{"formula": "beta-MoMgO4", "xc": "MS2", "lattice constant a [Å]": 10.277, "lattice constant b [Å]": 9.270, "lattice constant c [Å]": 7.034, "cell angle β [degrees]": 107.06}